Calculated properties

formula	case	functional	remark	activation energy with respect to the adsorbed reactant [eV]	transition-state energy relative to the separated reactants [eV]	E_b,rev referenced to the adsorbed products [eV]	overall reaction barrier, maximum energy rise from any state to a subsequent state, including product desorption [eV]
α-cristobalite SiO2(101) with 4.9 single silanols per nm²	reaction O-Co(iPr-amd)* + H2O + H2O → O-Co(OH)* + HiPr-amd + H2O (co-reactant's ligand exchange; following O-H* + Co(iPr-amd)2 → O-Co(iPr-amd)* + HiPr-amd; the grafted Co is bonded to one O and one OH of the surface; iPr-amd = N,N'-diisopropylacetamidinato), 1.63 nm² cell	ωB97M-V//r2SCAN+rVV10	r2SCAN+rVV10 missed its lab check on barriers; the reference surface isn't in its lowest form; the reference surface relaxed to a lower form	0.43	-0.89	0.47	2.44